First-principles data

| Formula | Case | Theory | Remark | In 3d chemical shift in binding energy, referenced to the average of all In sites in the defect-free film [eV] |
|---|---|---|---|---|
| amorphous phase of InGaZnO4 (3 K/ps quench) | In atom (with a share of the trapped electrons; neighbours O at 2.11, 2.21 and 2.39 Å; nearest metal Ga at 2.97 Å; 1.5 Å from the defect) at an O vacancy (charge 0; the missing O was bonded to 1 In, 1 Ga and 2 Zn; nearest metals In at 1.5 Å, Ga at 1.8 Å, Zn at 2.2 Å, Zn at 2.7 Å and Ga at 3.5 Å) | r²SCAN ΔSCF | not checked against measurements; a learned potential made the glass; includes a lasting rearrangement of the glass | -0.29 |